Computed values

Calculations on a surface O atom (bonded to 2 In, and to Si of the adsorbate; 0.2 Å above the adsorbate-free surface's top heavy atom) beside reacted SiHCl3 (split into Cl2HSi (on O) and Cl (on In)) on C-type (bixbyite) In2O3(111) without adsorbates (coverage 0.56 per nm²) with r2SCAN+rVV10 (remark: other products may be lower) yield a shortest bond length O-In of 2.34 Å, a longest bond length O-In of 2.35 Å and a bond length O-Si (to the adsorbate) of 1.61 Å.